Relaxed structures from a DFT study of interstitial O at the As core of the 30° Shockley partial in BAs (F-43m)

They can include metastable forms and reference structures, such as a clean host or a free molecule. Learned potentials proposed many of the starting structures, and made any amorphous part.

The defect in the dipole's cell (As288B288O), relaxed in r2SCAN:
577
Lattice="18.0959 -16.6167 0.8433 17.1672 16.6167 -0.6945 0 0 13.5337" pbc="T T T"
As 10.573 7.958 -0.261
B 10.586 5.871 -0.223
B 12.542 8.644 -0.165
B 24.26 8.642 -0.213
B 14.613 3.109 -0.051
As 14.545 5.182 -0.109
As 20.405 5.178 -0.092
B 16.497 5.867 -0.089
B 22.341 5.877 -0.137
As 16.471 7.938 -0.102
As 22.321 7.938 -0.148
B 18.424 8.622 -0.099
As 12.55 10.724 -0.145
As 18.422 10.69 -0.076
B 14.525 11.401 -0.084
B 20.371 11.373 -0.096
O 7.741 2.237 -0.004
As 18.521 2.413 -0.017
B 20.453 3.11 -0.045
As 20.384 13.437 -0.039
As 14.567 13.474 -0.017
B 16.54 14.166 0.008
As 10.907 -0.377 0.147
As 16.67 -0.352 0.089
B 12.809 0.338 0.079
B 18.6 0.341 0.068
B 22.656 -2.409 0.224
B 10.939 -2.461 0.252
As 24.71 -5.858 0.38
B 9.047 -5.283 0.396
As 9.044 -3.256 0.387
As 26.686 -3.02 0.422
As 7.09 -5.932 0.496
B 26.682 -5.134 0.473
B 5.153 -2.507 0.617
B 28.705 -2.375 0.775
As 5.175 -0.427 0.761
B 3.303 0.335 0.835
As 34.76 -0.357 0.972
B 32.846 0.353 1.018
As 3.441 2.426 1.035
B 5.405 3.11 1.09
As 5.576 5.184 1.141
As 28.849 -0.295 1.155
B 29.109 3.187 1.295
As 29.136 5.237 1.322
B 7.584 5.844 1.321
B 25.253 5.915 1.442
As 25.241 7.964 1.449
B 9.569 8.656 1.393
As 27.178 2.523 1.486
As 11.606 5.186 1.511
As 23.325 5.195 1.541
As 13.532 7.954 1.545
As 9.845 2.404 1.586
As 21.441 2.42 1.647
B 11.74 3.114 1.63
B 23.364 3.128 1.583
As 17.482 5.176 1.614
B 13.558 5.881 1.566
B 19.426 5.866 1.601
As 19.402 7.933 1.588
B 15.493 8.635 1.586
B 21.347 8.622 1.557
As 15.496 10.708 1.61
As 21.344 10.684 1.576
B 17.457 11.392 1.627
As 8.094 -0.523 1.722
B 21.536 0.348 1.729
As 15.599 2.414 1.671
B 17.538 3.105 1.664
As 17.489 13.464 1.689
B 19.444 14.154 1.681
B 17.732 -13.474 1.846
As 13.756 -0.359 1.805
As 19.605 -0.35 1.762
As 25.397 -0.296 1.753
B 9.934 0.333 1.814
B 15.688 0.342 1.773
As 15.777 -14.173 1.854
As 17.788 -11.402 1.905
B 19.751 -10.714 1.922
As 19.775 -8.638 1.948
B 15.863 -7.943 1.944
As 15.85 -5.875 1.933
B 17.797 -5.184 1.922
As 11.914 -3.137 1.947
As 17.754 -3.114 1.873
B 13.841 -2.43 1.886
B 19.699 -2.422 1.87
B 13.91 -10.695 1.957
As 13.917 -8.633 1.975
B 21.741 -7.952 1.989
As 21.737 -5.873 1.973
B 11.945 -5.204 1.988
B 23.7 -5.176 2.036
As 23.667 -3.095 1.966
B 25.619 -2.359 2.022
As 25.692 -8.669 2.142
B 10.022 -7.971 2.075
As 10.013 -5.919 2.08
B 8.07 -2.538 2.072
As 27.677 -5.858 2.21
B 6.122 -5.253 2.214
B 27.164 0.571 2.173
As 6.133 -3.203 2.252
B 29.664 -5.194 2.378
B 6.331 0.316 2.392
As 29.702 -3.114 2.451
B 31.705 -2.441 2.527
As 2.357 -0.371 2.51
B 0.444 0.347 2.556
As 31.896 -0.355 2.696
As 6.548 2.384 2.712
B 30.021 0.35 2.776
As 30.073 2.455 2.927
B 28.166 5.927 3.034
B 8.613 3.035 3.081
B 26.207 3.288 3.138
As 8.589 5.139 3.059
As 26.207 5.292 3.131
As 10.56 7.953 3.121
B 10.569 5.857 3.156
B 22.349 5.874 3.245
As 22.325 7.937 3.236
B 12.534 8.64 3.22
B 24.269 8.628 3.171
As 12.543 10.724 3.242
As 12.692 2.409 3.345
As 24.328 2.458 3.278
B 20.461 3.107 3.338
As 14.546 5.18 3.28
As 20.411 5.177 3.291
B 16.498 5.869 3.298
As 16.473 7.94 3.281
B 18.427 8.627 3.284
As 18.43 10.697 3.306
B 14.519 11.4 3.304
B 20.383 11.384 3.286
As 20.414 13.456 3.338
B 18.621 0.342 3.448
B 24.362 0.367 3.391
As 18.528 2.413 3.367
B 14.623 3.107 3.355
As 14.558 13.475 3.375
B 16.53 14.165 3.398
As 18.663 -14.178 3.538
As 16.689 -0.352 3.47
As 22.479 -0.339 3.46
B 12.759 0.335 3.489
B 14.839 -13.463 3.575
B 20.621 -13.478 3.574
As 14.874 -11.394 3.628
As 20.719 -11.405 3.618
B 16.824 -10.705 3.609
As 16.839 -8.635 3.632
B 18.794 -7.947 3.636
As 18.783 -5.875 3.623
B 14.869 -5.187 3.625
B 20.738 -5.187 3.645
As 14.83 -3.12 3.58
As 20.696 -3.115 3.588
B 10.932 -2.455 3.645
B 16.766 -2.423 3.553
B 22.642 -2.409 3.611
As 10.822 -0.392 3.557
B 22.703 -10.727 3.673
As 11.003 -8.644 3.742
As 22.73 -8.643 3.698
B 12.943 -7.946 3.679
As 12.93 -5.885 3.669
B 24.706 -7.955 3.797
As 24.712 -5.858 3.763
B 9.027 -5.228 3.787
As 9.014 -3.158 3.782
As 26.7 -3.034 3.799
As 7.091 -5.932 3.881
B 26.688 -5.14 3.853
B 5.202 -2.477 3.984
B 27.226 0.566 3.997
B 28.732 -2.392 4.137
As 5.337 -0.389 4.091
B 3.405 0.339 4.178
As 34.734 -0.358 4.384
As 28.981 -0.319 4.416
B 32.815 0.352 4.434
As 3.551 2.425 4.376
B 5.563 3.101 4.424
As 5.601 5.183 4.524
B 29.128 3.196 4.645
As 27.21 2.515 4.717
As 29.141 5.242 4.695
B 7.587 5.851 4.7
B 9.568 8.661 4.777
As 9.631 2.356 4.894
As 11.569 5.166 4.886
As 23.323 5.196 4.933
B 13.538 5.863 4.947
B 25.252 5.917 4.855
As 13.522 7.942 4.926
As 25.241 7.963 4.852
B 21.346 8.619 4.94
As 25.524 -0.281 5.013
As 21.438 2.42 5.039
B 11.614 3.083 4.959
B 23.359 3.129 4.974
As 17.484 5.176 4.997
B 19.427 5.865 4.983
As 19.401 7.932 4.971
B 15.488 8.628 4.968
As 15.496 10.702 4.991
As 21.34 10.679 4.96
B 17.46 11.39 5.007
B 15.7 0.341 5.145
B 21.517 0.347 5.138
As 15.61 2.414 5.057
B 17.545 3.105 5.051
As 17.498 13.463 5.066
B 19.458 14.159 5.054
B 17.721 -13.472 5.242
As 13.776 -0.361 5.173
As 19.594 -0.351 5.165
B 9.802 0.302 5.247
As 15.767 -14.173 5.251
As 17.786 -11.4 5.293
B 13.913 -10.691 5.337
B 19.751 -10.709 5.31
As 19.775 -8.635 5.333
B 15.864 -7.941 5.329
As 15.85 -5.875 5.318
B 17.796 -5.185 5.307
As 11.92 -3.142 5.327
As 17.753 -3.115 5.259
As 23.68 -3.083 5.344
B 13.847 -2.432 5.266
B 19.696 -2.423 5.258
As 13.918 -8.63 5.359
B 10.023 -7.976 5.449
B 21.743 -7.95 5.374
As 10.017 -5.927 5.446
As 21.741 -5.869 5.356
B 11.948 -5.208 5.368
B 23.707 -5.168 5.417
B 25.645 -2.346 5.386
As 25.697 -8.664 5.523
B 8.042 -2.559 5.543
As 27.674 -5.854 5.596
B 6.114 -5.259 5.599
As 6.114 -3.209 5.646
B 29.657 -5.188 5.767
As 29.689 -3.103 5.847
B 6.23 0.335 5.844
B 31.684 -2.434 5.919
As 8.034 -0.556 5.908
As 2.406 -0.364 5.859
B 0.488 0.348 5.913
As 31.794 -0.342 6.11
As 6.531 2.396 6.145
B 29.847 0.384 6.198
As 30.021 2.467 6.318
As 8.578 5.138 6.445
B 28.172 5.915 6.417
B 8.574 3.034 6.485
B 26.269 3.118 6.51
As 26.242 5.202 6.508
B 10.559 5.851 6.54
As 10.557 7.949 6.503
B 22.343 5.876 6.629
As 22.322 7.936 6.619
B 12.532 8.635 6.601
B 24.26 8.638 6.553
As 12.545 10.718 6.621
B 24.513 0.38 6.74
As 12.641 2.404 6.694
As 24.35 2.44 6.654
B 14.594 3.106 6.716
B 20.457 3.109 6.723
As 14.537 5.178 6.658
As 20.407 5.177 6.676
B 16.493 5.866 6.678
As 16.469 7.937 6.664
B 18.424 8.623 6.667
As 18.425 10.694 6.69
B 14.521 11.397 6.682
B 20.376 11.38 6.669
As 14.565 13.472 6.749
As 20.397 13.45 6.723
As 22.561 -0.339 6.82
B 12.805 0.334 6.848
B 18.601 0.34 6.836
As 18.528 2.412 6.751
B 16.538 14.165 6.772
As 18.703 -14.178 6.901
B 20.681 -13.481 6.922
B 16.761 -2.424 6.939
As 10.908 -0.384 6.92
As 16.672 -0.354 6.858
B 14.811 -13.468 6.962
As 14.864 -11.396 7.013
As 20.734 -11.407 6.993
B 16.819 -10.706 6.993
As 16.837 -8.634 7.016
B 18.793 -7.945 7.02
As 18.785 -5.873 7.007
B 14.865 -5.188 7.01
B 20.742 -5.184 7.027
As 14.825 -3.12 6.966
As 20.703 -3.11 6.97
B 10.94 -2.468 7.023
B 22.657 -2.409 6.991
B 22.713 -10.732 7.054
As 10.997 -8.645 7.127
As 22.734 -8.645 7.08
B 12.94 -7.949 7.063
As 12.925 -5.886 7.055
As 24.71 -5.856 7.147
B 24.708 -7.955 7.18
B 9.051 -5.299 7.166
B 26.682 -5.132 7.239
As 9.052 -3.279 7.161
As 26.686 -3.019 7.189
As 7.091 -5.938 7.261
B 5.171 -2.477 7.369
B 28.704 -2.375 7.542
As 5.22 -0.375 7.5
B 3.334 0.347 7.59
As 34.759 -0.357 7.733
B 32.846 0.353 7.781
As 3.54 2.431 7.768
B 5.553 3.107 7.838
As 28.848 -0.295 7.922
As 5.597 5.187 7.919
B 29.107 3.188 8.062
As 29.135 5.237 8.089
B 7.585 5.853 8.089
B 25.254 5.915 8.21
As 25.241 7.963 8.217
B 9.569 8.659 8.16
As 9.656 2.366 8.276
As 27.177 2.524 8.254
B 11.623 3.092 8.341
As 11.574 5.17 8.267
As 23.326 5.194 8.308
B 13.539 5.866 8.329
As 13.521 7.944 8.309
B 21.345 8.619 8.323
As 21.34 10.679 8.34
As 15.598 2.413 8.428
As 21.444 2.42 8.414
B 17.538 3.104 8.426
B 23.365 3.128 8.351
As 17.48 5.174 8.378
B 19.425 5.864 8.367
As 19.4 7.931 8.354
B 15.486 8.629 8.351
As 15.492 10.703 8.375
B 17.455 11.389 8.391
B 19.444 14.154 8.439
As 8.09 -0.564 8.512
As 19.607 -0.351 8.529
As 25.397 -0.296 8.52
B 15.686 0.341 8.539
B 21.537 0.348 8.496
As 17.488 13.462 8.451
As 15.779 -14.172 8.617
B 17.735 -13.472 8.604
As 17.755 -3.114 8.641
B 19.7 -2.422 8.637
As 13.754 -0.36 8.572
B 9.904 0.314 8.579
As 17.791 -11.401 8.67
B 13.909 -10.694 8.724
B 19.756 -10.712 8.686
As 13.917 -8.633 8.743
As 19.777 -8.637 8.714
B 15.863 -7.942 8.712
As 15.85 -5.875 8.701
As 21.738 -5.873 8.74
B 17.797 -5.184 8.689
As 11.913 -3.138 8.718
As 23.668 -3.095 8.733
B 13.841 -2.431 8.654
B 10.022 -7.974 8.845
B 21.743 -7.952 8.755
B 11.945 -5.205 8.757
B 23.701 -5.176 8.803
B 8.065 -2.569 8.843
B 25.619 -2.359 8.79
As 25.697 -8.664 8.908
As 10.014 -5.923 8.853
B 27.164 0.571 8.941
As 27.678 -5.857 8.976
B 6.117 -5.26 8.975
As 6.125 -3.212 9.008
B 29.664 -5.194 9.144
As 29.702 -3.114 9.217
B 6.334 0.303 9.178
B 31.705 -2.441 9.292
As 2.357 -0.368 9.256
B 0.445 0.347 9.309
As 31.896 -0.355 9.46
B 30.021 0.35 9.541
As 6.559 2.372 9.527
As 30.073 2.454 9.693
As 8.587 5.138 9.829
B 28.166 5.927 9.803
B 8.597 3.035 9.881
B 26.207 3.289 9.906
As 26.207 5.293 9.899
B 10.566 5.854 9.924
As 10.559 7.951 9.888
B 24.267 8.629 9.938
As 24.328 2.458 10.046
As 14.54 5.177 10.039
B 22.348 5.874 10.012
As 16.469 7.936 10.046
As 22.324 7.936 10.002
B 12.533 8.638 9.987
B 18.423 8.622 10.05
As 12.543 10.723 10.008
As 12.665 2.406 10.068
As 18.528 2.413 10.13
B 14.607 3.104 10.092
B 20.46 3.107 10.103
As 20.41 5.176 10.057
B 16.493 5.865 10.06
As 18.423 10.691 10.071
B 14.519 11.399 10.07
B 20.374 11.374 10.05
As 20.398 13.44 10.1
As 14.559 13.474 10.14
As 16.688 -0.351 10.235
As 22.479 -0.339 10.227
B 18.621 0.342 10.213
B 24.362 0.367 10.159
B 16.531 14.164 10.162
As 18.679 -14.178 10.282
B 14.838 -13.463 10.338
B 20.648 -13.475 10.294
As 14.829 -3.119 10.347
B 16.766 -2.423 10.32
As 10.809 -0.384 10.326
B 12.75 0.337 10.25
As 14.874 -11.394 10.394
As 20.726 -11.403 10.378
B 16.824 -10.705 10.373
B 22.709 -10.723 10.439
As 16.839 -8.634 10.398
B 12.943 -7.946 10.447
B 18.794 -7.947 10.402
As 12.93 -5.885 10.437
As 18.784 -5.875 10.39
B 14.869 -5.187 10.392
B 20.739 -5.187 10.411
As 20.696 -3.115 10.355
B 10.924 -2.45 10.41
B 22.643 -2.409 10.378
As 11.003 -8.645 10.512
As 22.732 -8.64 10.464
As 24.713 -5.859 10.53
B 24.709 -7.957 10.566
As 7.088 -5.93 10.648
B 9.024 -5.226 10.559
B 26.689 -5.14 10.62
As 9.007 -3.155 10.559
As 26.701 -3.034 10.566
B 5.18 -2.512 10.738
As 5.283 -0.445 10.832
B 27.226 0.566 10.765
B 28.733 -2.392 10.903
B 3.375 0.326 10.932
As 34.734 -0.358 11.144
As 3.502 2.418 11.124
As 28.982 -0.319 11.182
B 32.816 0.351 11.196
B 5.5 3.119 11.151
As 5.598 5.192 11.297
B 29.129 3.196 11.412
As 27.211 2.515 11.484
As 29.142 5.241 11.462
B 7.598 5.841 11.479
B 9.572 8.659 11.547
B 25.251 5.918 11.622
As 25.24 7.965 11.62
As 9.733 2.385 11.652
B 11.674 3.097 11.708
B 23.358 3.13 11.741
As 11.585 5.175 11.651
As 23.322 5.197 11.7
B 13.547 5.87 11.712
B 19.426 5.864 11.748
As 13.526 7.947 11.693
As 19.399 7.931 11.737
B 15.49 8.629 11.734
B 21.344 8.619 11.706
As 21.336 10.679 11.726
As 25.525 -0.281 11.78
As 15.601 2.414 11.81
As 21.436 2.421 11.806
B 17.539 3.105 11.809
As 17.482 5.175 11.761
As 15.496 10.703 11.758
B 17.458 11.388 11.774
As 17.494 13.461 11.833
B 19.452 14.15 11.821
As 13.773 -0.357 11.936
As 19.594 -0.35 11.932
B 15.698 0.343 11.908
B 21.517 0.348 11.905
As 15.77 -14.173 12.009
B 17.727 -13.473 11.994
As 17.753 -3.114 12.026
B 13.844 -2.429 12.031
B 19.696 -2.422 12.024
B 9.803 0.329 12.013
As 17.786 -11.401 12.055
B 13.914 -10.692 12.103
B 19.75 -10.711 12.071
As 13.919 -8.631 12.125
As 19.776 -8.635 12.098
B 15.864 -7.941 12.095
B 21.742 -7.948 12.139
As 15.85 -5.875 12.085
As 21.74 -5.868 12.122
B 11.947 -5.205 12.134
B 17.796 -5.184 12.073
As 11.917 -3.137 12.092
As 23.681 -3.084 12.111
B 10.022 -7.973 12.217
As 10.015 -5.923 12.215
B 23.707 -5.169 12.184
B 25.645 -2.347 12.153
As 25.699 -8.67 12.294
B 8.024 -2.521 12.31
As 27.675 -5.856 12.364
B 6.111 -5.257 12.366
As 6.105 -3.208 12.413
B 29.658 -5.188 12.534
As 29.69 -3.102 12.613
As 2.389 -0.372 12.627
B 6.084 0.234 12.588
B 31.686 -2.434 12.685
As 7.991 -0.497 12.676
B 0.477 0.346 12.679
As 31.797 -0.342 12.876
As 6.097 2.262 12.883
B 29.85 0.384 12.965
As 30.024 2.466 13.083
As 8.621 5.149 13.23
B 28.172 5.914 13.183
B 26.269 3.118 13.277
As 26.242 5.202 13.275
As 24.35 2.44 13.421
B 8.862 3.05 13.362
B 24.513 0.38 13.506
As 12.675 2.411 13.467
As 22.561 -0.339 13.587
As 18.682 -14.179 13.664
B 14.816 -13.469 13.727
B 20.647 -13.483 13.689
As 14.824 -3.118 13.731
As 20.703 -3.11 13.736
B 16.76 -2.423 13.704
As 14.866 -11.397 13.779
As 20.723 -11.408 13.759
B 16.82 -10.708 13.758
B 22.701 -10.727 13.818
As 16.838 -8.636 13.782
As 22.73 -8.642 13.845
B 12.94 -7.949 13.829
B 18.794 -7.947 13.786
As 12.925 -5.885 13.82
As 18.785 -5.874 13.773
B 14.865 -5.187 13.776
B 20.742 -5.184 13.794
As 10.997 -8.645 13.894
B 24.707 -7.958 13.948
